Computed values

[ωB97M-V//ωB97X-D3(BJ)] prereaction complex for gas-phase formation of Al(C2H5)2(PH2) and C2H6 from Al(C2H5)3 and PH3 by protonolysis, S = 0 (remark: not checked against measurements): enthalpy at 298 K relative to the separated reactants = -43.0 kJ/mol